{"compound": "tetragonal HfO₂:In,Nb (P42/nmc, 3.12% In and 3.12% Nb relative to all cations)", "system": "stress-free, Hf₃₀InNbO₆₄ SQS supercell, one configuration", "method": "DFT (LDA)", "remark": "the same calculation in r2SCAN+rVV10 missed its lab check", "energy relative to the polar Pca21 phase [meV per formula unit]": 64.6}
{"compound": "Σ3 (10-10) twin boundary in corundum Al2O3", "method": "DFT (r2SCAN)", "remark": "not checked against measurements", "work of separation [J/m²]": 4.50}